rhombohedral ordered CdS0.4Se0.2Te0.4 (space group R-3m, rhombohedral) was studied in DFT (r2SCAN), where its volumetric mass density equals 6.657 g cm⁻³, its mean nearest-neighbour (NN) spacing equals 2.850 Å, its a equals 4.063 Å, its cell length c equals 50.28 Å and its average Cd-site bond length (6 nearest neighbors) equals 2.886 Å.
Cr4Mg (space group I4/m) was studied in DFT (r2SCAN), where its volumetric mass density equals 6.183 g cm⁻³, its mean nearest-neighbour (NN) spacing equals 2.496 Å, its a equals 6.620 Å, its cell length c equals 2.847 Å and its average Mg-site bond length (14 nearest neighbors) equals 2.735 Å.
LaLuAu2O6 (space group R32) was studied in DFT (r2SCAN), where its volumetric mass density equals 10.01 g cm⁻³, its mean nearest-neighbour (NN) spacing equals 2.167 Å, its a equals 5.903 Å, its cell length c equals 13.25 Å and its average Au-site bond length (6 nearest neighbors) equals 2.146 Å.
tetragonal Ti3Ru2Cu (space group I4/mmm, tetragonal) (56% unlike-species pairs, I4/mmm ordering) was studied in DFT (r2SCAN), where its volumetric mass density equals 7.848 g cm⁻³, its mean nearest-neighbour (NN) spacing equals 2.647 Å, its a equals 4.336 Å and its cell length c equals 18.42 Å.
Within DFT (r2SCAN), orthorhombic Mg6Zn4CdSi (space group Cmmm, orthorhombic) is found to have a volumetric mass density of 4.191 g cm⁻³, a mean nearest-neighbour (NN) spacing of 2.796 Å, an a of 4.502 Å, a cell length b of 13.56 Å, a cell length c of 7.109 Å and an average Mg-site bond length (14 nearest neighbors) of 3.062 Å.
monoclinic SrPtP6 (space group C2/m, monoclinic) was studied in DFT (r2SCAN), where its volumetric mass density equals 4.467 g cm⁻³, its mean nearest-neighbour (NN) spacing equals 2.358 Å, its a equals 8.331 Å, its cell length b equals 8.033 Å, its cell length c equals 6.213 Å and its lattice parameter β (conventional cell) equals 123.1 deg.
Within DFT-PBEsol, Zn4SSe2Te (space group P-4m2) is found to have a volumetric mass density of 5.255 g cm⁻³, a mean nearest-neighbour (NN) spacing of 2.434 Å, an a of 4.027 Å, a cell length c of 11.29 Å and an average Zn-site bond length (4 nearest neighbors) of 2.461 Å.
CaPbTe2 (space group P4/mmm) was studied in hybrid DFT (HSE06), where its volumetric mass density equals 6.193 g cm⁻³, its mean nearest-neighbour (NN) spacing equals 3.224 Å, its a equals 4.560 Å, its cell length c equals 6.480 Å and its average Pb-site bond length (6 nearest neighbors) equals 3.229 Å.